According to DFT-r2SCAN, Sn$_{3}$Rh$_{2}$Ti$_{3}$ (P$\bar{6}$2m) has a principal EFG component V$_{zz}$ at the Ti site of 4.49 ×10²¹ V/m², an electric field gradient asymmetry η at the titanium nucleus of 0.14, an absolute value of eQV_zz/h at the titanium nucleus of 26.8 MHz, a highest zero-field quadrupole resonance frequency of the Ti nuclei of 5.73 MHz, a principal EFG component V$_{zz}$ at the Rh site of 1.86 ×10²¹ V/m² and an electric field gradient asymmetry η at the rhodium nucleus of 0.05.
At the r2SCAN+rVV10 level, Cd$_{2}$MgCs$_{3}$Cl$_{9}$ (P$\bar{3}$m1) shows an energy spacing of the two uppermost valence bands of 0.00 eV.
At the DFT-r2SCAN level, SnPtLa (P$\bar{6}$2m) shows a plasma energy ħω_p of 2.09 eV, an rms electron group velocity at E$_{F}$ of 3.90 ×10⁵ m/s, a figure of merit ρ$_{0λ}$ of 46.1 ×10⁻¹⁶ Ω m², a smallest principal plasma frequency of 1.66 eV, a highest plasma frequency ω$_{p}$ in any direction of 2.77 eV and an electrical resistivity times electron mean free path (ρ·λ) for transport along the best axis of 26.5 ×10⁻¹⁶ Ω m².
At the DFT-HSE06 level, Cu$_{2}$Bi$_{2}$CeO$_{4}$S$_{2}$ (I4/mmm) shows a calculated smallest direct gap of 0.54 eV.
At the DFT-r2SCAN level, AuPtY$_{2}$ (Fm$\bar{3}$m) shows a partial DOS of Y 4d states at E$_{F}$ per eV and Y atom of 0.64, a partial DOS of Pt 5d states at E$_{F}$ per eV and Pt atom of 0.25 and a partial DOS of Au 5d states at E$_{F}$ per eV and Au atom of 0.098.
At the DFT-r2SCAN level, GaNiYGe$_{2}$ (Cmmm) shows a distance between the nearest nickel and germanium atoms of 2.27 Å, a distance between the nearest nickel and gallium atoms of 2.39 Å and a distance between the nearest yttrium and germanium atoms of 3.05 Å.
At the DFT-r2SCAN level, Zn$_{4}$Cu$_{5}$ (I4/mmm) shows a R(450 nm) of 53 %, a R(550 nm) of 54 %, a R(633 nm) of 93 % and a R(650 nm) of 94 %.
According to DFT-HSE06, Pu$_{3}$F$_{8}$ (Pm$\bar{3}$m) has a calculated energy gap for one spin direction of 8.75 eV.
According to DFT-r2SCAN, Ag$_{2}$Ba$_{4}$N (P2$_{1}$/m) has a magnetic moment of 0.05 μB per atom.
According to DFT-r2SCAN, AgGa2 (P4/mmm) has a rigidity modulus of 26.3 GPa, an E-modulus of 70.5 GPa, a Poisson ratio (ν) of 0.34, a theoretical density of 7.63 g/cm^3, a bulk modulus under hydrostatic loading of 71.7 GPa and a universal anisotropy factor A$_{U}$ of 0.37.
According to r2SCAN+rVV10, BiIn$_{2}$Ba (P4/mmm) has a bare Drude plasma energy of 5.27 eV, a minimum Drude plasma frequency over polarization directions of 5.19 eV, a lowest bulk plasmon energy of 10.63 eV, a quasi-static Q$_{LSPR}$ (−ε$_{1}$/ε$_{2}$) at 633 nm of 0.76, a solar absorptance of an opaque sample of 28 % and a T$_{lum}$ (film thickness 10 nm) of 27 %.
According to DFT-r2SCAN, 193Ir Mössbauer spectroscopy of Ir$_{2}$Ru$_{3}$Nb$_{3}$ (Pmmm) has an Ir isomer shift relative to Ir metal of 1.27 mm/s.
According to DFT-r2SCAN, Cu$_{2}$RuTi$_{3}$ (P4/mmm) has a mean net atomic charge of Ti from Bader analysis of 1.32 e, a mean net atomic charge of Ru from Bader analysis of -1.55 e and a mean net atomic charge of Cu from Bader analysis of -1.20 e.
At the r2SCAN+rVV10 level, Mg4MnTe5 (I-4) shows a volume per atom of 33.0 Å3/atom.
According to DFT-r2SCAN, PtRaPoO$_{6}$ (P312) has a mean net atomic charge of Ra from Bader analysis of 1.75 e, a mean net atomic charge of Pt from Bader analysis of 1.71 e, a mean net atomic charge of Po from Bader analysis of 2.82 e and a mean net atomic charge of O from Bader analysis of -1.05 e.
According to r2SCAN+rVV10 shifted to the HSE06 gap, Rb2BaPaS4 (P2/m) has a calculated offset of the absorption onset above the band gap of 0.15 eV, a direct absorption onset at α = 10 μm⁻¹ of 4.70 eV, a 589 nm absorption coefficient due to k-conserving transitions of 0.00 per μm and an ideal solar cell efficiency η (thickness L = 0.5 μm, direct absorption) of 13.7 %.